Computed values

| Crystal | Case | Theory | Mean Bader charge of Tm [e] | Mean Bader charge of Zr [e] | Mean Bader charge of O [e] |
|---|---|---|---|---|---|
| monoclinic (P21/c) ZrO2 with Tm on 12.5% of the cation sites and compensating vacancies on 3.12% of the O sites | stress-free, one quasi-random Zr28Tm4O62 cell | r2SCAN+rVV10 | 2.21 | 2.67 | -1.35 |